Simulation summary

- Sr4ZnCdBi4 [Cm], +3.6% (001) biaxial strain: r2SCAN+rVV10 ΔE vs. the undeformed cell 16.48 meV/atom, mean in-plane stress σ_∥ (positive = tensile) 2.193 GPa
- B4P3Sb [P3m1], +1% uniaxial strain along [1-100]: PET-OMat-S (machine-learned potential) ΔE vs. the undeformed cell 1.114 meV/atom, uniaxial stress (+ tensile, − compressive) 2.713 GPa
- PbCO2Cl [C2/m], -2% (010) biaxial strain: GGA-PBEsol ΔE vs. the undeformed cell 3.992 meV/atom, mean in-plane stress σ_∥ (positive = tensile) -2.112 GPa
- CdInGaSe2Te2 [C2], -1.2% uniaxial strain along [001]: MACE-MPA-0 (machine-learned potential) ΔE vs. the undeformed cell 0.343 meV/atom, uniaxial stress (+ tensile, − compressive) -0.279 GPa
- Al3P2Sb [P3m1], -2.4% uniaxial strain along [11-20]: r²SCAN ΔE vs. the undeformed cell 5.065 meV/atom, uniaxial stress (+ tensile, − compressive) -2.931 GPa
- BaSr2Tl3S3Cl3 [Cm], -1% (001) biaxial strain: GGA-PBEsol ΔE vs. the undeformed cell 0.934 meV/atom, mean in-plane stress σ_∥ (positive = tensile) -0.487 GPa
- r-BN [R3m], +1% uniaxial strain parallel to [11-20]: GFN1-xTB (tight binding) ΔE vs. the undeformed cell 2.180 meV/atom, uniaxial stress (+ tensile, − compressive) 7.521 GPa
- Cd4S3Te [Cm], -1.5% uniaxial strain parallel to [100]: N12 ΔE vs. the undeformed cell 1.100 meV/atom, uniaxial stress (+ tensile, − compressive) -0.730 GPa
- clausthalite (PbSe), +4.5% [110]/[001] shear strain: GFN1-xTB (tight binding) ΔE vs. the undeformed cell 2.696 meV/atom, shear component of the stress tensor 0.726 GPa
- FrCs3Br4 [Cmmm], -0.75% biaxial strain in the (010) plane: r²SCAN ΔE vs. the undeformed cell 0.575 meV/atom, mean in-plane stress σ_∥ (positive = tensile) -0.252 GPa
- AgNCO [Cmcm], +2% biaxial strain in the (100) plane: DFT-LDA (remark: doubtful: it relaxed to a cell whose proportions differ from the given one's by over 8%) ΔE vs. the undeformed cell 2.265 meV/atom, mean in-plane stress σ_∥ (positive = tensile) 1.542 GPa
- BeCd2Te3 [P3m1], +2.4% biaxial strain parallel to (0001), zero out-of-plane strain: SevenNet-0+D3(BJ) (machine-learned potential) ΔE vs. the undeformed cell 10.21 meV/atom, mean in-plane stress σ_∥ (positive = tensile) 2.191 GPa
- tetragonal scheelite BiVO4, -1.5% (110) biaxial strain: r2SCAN+rVV10 ΔE vs. the undeformed cell 3.984 meV/atom, mean in-plane stress σ_∥ (positive = tensile) -3.391 GPa
- CsRbLiRhBr6 [P3m1], +3% biaxial strain parallel to (11-20), zero out-of-plane strain: AM05 ΔE vs. the undeformed cell 3.964 meV/atom, mean in-plane stress σ_∥ (positive = tensile) 0.609 GPa
- Mo2GaC MAX phase [P63/mmc], +2% biaxial strain parallel to (0001), zero out-of-plane strain: MACE-MPA-0 (machine-learned potential) ΔE vs. the undeformed cell 11.47 meV/atom, mean in-plane stress σ_∥ (positive = tensile) 6.616 GPa
- Ag2HgCl2Br2 [C2], +3.38% shear strain between [001] and [010]: r²SCAN ΔE vs. the undeformed cell 0.433 meV/atom, shear component of the stress tensor 0.137 GPa
- LiAuH2 [R-3m], -2% uniaxial strain parallel to [11-20]: vdW-DF2 ΔE vs. the undeformed cell 0.660 meV/atom, uniaxial stress (+ tensile, − compressive) -0.727 GPa
- GaAlP2 [P-4m2], -0.5% biaxial strain in the (001) plane: GGA-PBEsol ΔE vs. the undeformed cell 0.466 meV/atom, mean in-plane stress σ_∥ (positive = tensile) -0.676 GPa
- SnTe [R-3m], +0.75% biaxial strain in the (0001) plane: optPBE-vdW ΔE vs. the undeformed cell 0.737 meV/atom, mean in-plane stress σ_∥ (positive = tensile) 0.436 GPa
- Ga4PAs2Sb [I-4], -1% uniaxial strain along [110]: GFN1-xTB (tight binding) ΔE vs. the undeformed cell 0.630 meV/atom, uniaxial stress (+ tensile, − compressive) -0.827 GPa
- HgZn3S2Se2 [Pm], +2% uniaxial strain along [100]: Stillinger-Weber (force field) ΔE vs. the undeformed cell 2.677 meV/atom, uniaxial stress (+ tensile, − compressive) 1.927 GPa
- BrCl [Cmcm], -0.5% biaxial strain in the (100) plane: rVV10 (remark: doubtful: it relaxed to a cell whose proportions differ from the given one's by over 8%) ΔE vs. the undeformed cell 0.232 meV/atom, mean in-plane stress σ_∥ (positive = tensile) -0.236 GPa
- Cs4Cu4Te3Se [Cm], -3% uniaxial strain along [100]: GGA-PBEsol ΔE vs. the undeformed cell 1.942 meV/atom, uniaxial stress (+ tensile, − compressive) -0.517 GPa
- Ac2Lu2Te5S [Cm], -1.6% biaxial strain in the (010) plane: GGA-PBEsol ΔE vs. the undeformed cell 5.098 meV/atom, mean in-plane stress σ_∥ (positive = tensile) -1.649 GPa
- L12 Pt3Ag, +2.4% (001) biaxial strain: SevenNet-l3i5 (machine-learned potential) ΔE vs. the undeformed cell 7.077 meV/atom, mean in-plane stress σ_∥ (positive = tensile) 2.676 GPa
- Mg2ScPd3 [P4/mmm], -1.5% uniaxial strain along [110]: PET-OMAD-S (machine-learned potential) ΔE vs. the undeformed cell 0.710 meV/atom, uniaxial stress (+ tensile, − compressive) -0.877 GPa
- Cd2Zn3S2Te3 [R3m], +2.4% biaxial strain parallel to (0001), zero out-of-plane strain: N12 ΔE vs. the undeformed cell 9.085 meV/atom, mean in-plane stress σ_∥ (positive = tensile) 2.461 GPa
- Sc2GaAlN4 [I-4], +0.8% (001) biaxial strain: r²SCAN ΔE vs. the undeformed cell 0.584 meV/atom, mean in-plane stress σ_∥ (positive = tensile) 0.986 GPa
- MgAl2O4 spinel [Fd-3m], +2.4% uniaxial strain along [111], other dimensions held: r²SCAN ΔE vs. the undeformed cell 6.710 meV/atom, uniaxial stress (+ tensile, − compressive) 9.367 GPa
- Y2CS [R3m], -1.5% (11-20) biaxial strain: PET-OMAD-S (machine-learned potential) ΔE vs. the undeformed cell 5.929 meV/atom, mean in-plane stress σ_∥ (positive = tensile) -3.470 GPa
- B2 PdAl [Pm-3m], +1.12% [110]/[001] shear strain: MACE-MPA-0 (machine-learned potential) ΔE vs. the undeformed cell 0.431 meV/atom, shear component of the stress tensor 0.861 GPa
- GaAl2N3 [P3m1], +1% (0001) biaxial strain: MS-PBEl ΔE vs. the undeformed cell 2.623 meV/atom, mean in-plane stress σ_∥ (positive = tensile) 4.334 GPa